At the r2SCAN+rVV10 level, the band of the symmetric Zn-O stretch of O bonded to Al and two Zn (one mode per cell) at the reacting site after the step AlMe2* → AlMe* + Me* (earlier: AlMe3 monomer dissociates at its bond to Me) on clean amorphous InGaZnO₄ surface (supercell cross-section 1.2 nm²) (remark: one small patch, and a learned potential made the glass; the product may have lower forms; less sure, as it couples to atoms that were held) shows a proportion of the band due to the named motion of 73 %.